Computed values

With r²SCAN molecular dynamics, we obtain for the recoil ejection of InCl from the surface of reconstructed amorphous InGaZnO4 with OH, plus 0.9 HCl per nm² (kick along the outward normal to the group InCl as a whole, which has 5 In-O bonds to the surface and whose In lies 1.94 Å below the highest atom, 1.16 nm² cell at 0 K) (remark: not checked against measurements; may be off, as the trajectory didn't conserve energy well; a learned potential made the glass) an estimated outward translational kinetic energy of emitted InCl(OH)2 far from the surface, given a recoil of 10.08 eV of 0.59 eV.